Simulation summary

Cr4 S3 Se3 (R3, #146), neutral Cr vacancy (V_Cr) (site 2 of 4), 30-atom supercell, referenced to the pure elements; GGA-PBEsol; defect formation enthalpy ΔH_f: 1.8 eV
S2 Se2 Te1 Zn5 (010) surface (Imm2, #44), film thickness 6.0 Å; r2SCAN meta-GGA (remark: doubtful: the cells may differ in a second way, such as a distortion that only some of them made, so their differences needn't come from the stated change); computed minimum direct band gap: 1.987 eV
Ga2 In1 O6 Sc1 (R3, #146); r2SCAN meta-GGA; G_H: 84.88 GPa; VRH-averaged elastic modulus E: 223.8 GPa; single-crystal elastic constant C11: 348.4 GPa; single-crystal elastic constant C12: 171.1 GPa; single-crystal elastic constant C13: 128.9 GPa; single-crystal elastic constant C33: 306.7 GPa
ScTlS2 (P63/mmc), (11-20) surface, 9.5 Å film; r2SCAN meta-GGA; computed minimum direct band gap: 1.760 eV